monoclinic ordered Zr0.25Hf0.75Si (Pc) / LDA (remark: doubtful: it includes the strain energy of another functional's geometry) / energy relative to the Cmc21 order with 40% unlike pairs: -0.126 meV/atom